r²SCAN run on CaRh3ZnSi (space group P-6m2, #187) finished: CIELAB lightness = 83, CIE a* = -6, CIE 1976 b* coordinate = 10, chroma (C*ab) = 12